DFT results

r²SCAN gives Cd4ZnO5 in R3m a crystallographic density Dx of 6.44 g/cm³, an E_compound − E_competing phases of 110 meV/atom and a cohesive energy of 3.22 eV atom⁻¹. r²SCAN+rVV10, against HSE06's band edges predicts that interstitial H in AsP in Pnnm has a formation energy of H_i⁺ at the VBM of 0.67 eV. r²SCAN+U+rVV10 gives FeMoO₄ in P1̄ a largest atomic magnetic moment of 3.44 Bohr magnetons, a Js of 0.00 T and an energy of the lowest non-ferromagnetic order relative to the ferromagnetic state of -1.1 meV per magnetic atom. r²SCAN gives NiPtBe₂ in Fm3̄m a calculated band gap Eg of 0.00 eV.